{"compound": "defect complex of an oxygen vacancy and an added sulfur atom near the a-SiO2/a-InGaZnO4 heterointerface (model 2)", "system": "within non-crystalline InGaZnO4, 3.2 Å from interface no. 1", "method": "r2SCAN", "remark": "one site in one model; shallow levels aren't counted", "q for E_VBM ≤ E_F ≤ E_CBM in a-InGaZnO4 [e]": 0.00}
{"compound": "H interstitial near the amorphous Al2O3/amorphous InGaZnO4 interface", "system": "amorphous InGaZnO4 layer, 6.5 Å away from interface 2, bonded to 1 oxygen when the charge is +1 and to 2 zinc when it is -1", "method": "TASK", "remark": "one site in one model; shallow levels aren't counted", "q for E_VBM ≤ E_F ≤ E_CBM in a-InGaZnO4 [e]": 1}